First-principles data

crystal & symmetry & system & method & undoped Seebeck coefficient at 900 K (scattering rate proportional to the DOS) [μV K⁻¹] \\
\hline
La3Au3Bi4 & I-43d & temperature: 900, bands: hse06 & Boltzmann transport with scattering in proportion to the density of states (r2SCAN's bands fitted to HSE06's, without spin-orbit coupling) & -415 \\
CuAu$_{3}$Ga$_{2}$Al$_{2}$Te$_{8}$ & P$\bar{4}$, no. 81 & temperature: 900, bands: hse06 & Boltzmann transport with scattering in proportion to the density of states (r2SCAN's bands fitted to HSE06's, with spin-orbit coupling) & -423 \\